Calculated properties

When a 2D slab of PdSSe<sub>3</sub>Ta<sub>2</sub>Te<sub>2</sub> is calculated with DFT (PBEsol) (remark: doubtful: it includes the strain energy of another functional's geometry), the ΔE<sub>mix</sub> vs. isostructural 2D PdTa<sub>2</sub>S<sub>3</sub>Se<sub>3</sub> and 2D PdTa<sub>2</sub>Te<sub>3</sub>Se<sub>3</sub> is -8.665 meV atom⁻¹.